Simulation summary

Within TASK, As substituting for Ga near the interface between Al2O3 and As-terminated GaAs(001) (2.5 Å deep in GaAs at the lower interface 2, As-terminated GaAs(001)/Al2O3, 4 As neighbours) (remark: one site in one model; shallow levels aren't counted) is found to have a stable charge from the valence band maximum to the conduction band minimum of GaAs of 0.00 e.

Within r²SCAN, a Ga dangling bond (backed by three As) with added OH near the interface of HfO2 on GaAs(110) (interface 2: lower (110) face of GaAs abutting HfO2, 0.9 Å into GaAs) (remark: one site in one model; shallow levels aren't counted; a lower structure may be missing; the passivant also bonds to other atoms) is found to have a stable charge from the valence band maximum to the conduction band minimum of GaAs of 0.00 e.